Simulation summary

| Compound | Space group | Theory | Result |
|---|---|---|---|
| Na2Sb(SO4)F3 | Cmce | r²SCAN with spin–orbit coupling | valence-band spin-splitting energy 0.00 meV; valence-band spin-splitting coefficient α 0.00 eV Å; conduction-electron spin splitting 0.00 meV; spin-splitting parameter α of the conduction band 0.00 eV Å |
| TaNb | P2$_1$/m | r2SCAN | optical absorption per unit volume of a small spherical particle in water between 400 and 700 nm 16 μm²/μm³; optical absorption per unit volume of a small spherical particle in water between 700 and 1350 nm 4.1 μm²/μm³ |